compound; space group; functional; enthalpy of formation [eV atom⁻¹]
monoclinic BaLa8Ir5; C2/m; r²SCAN; -0.67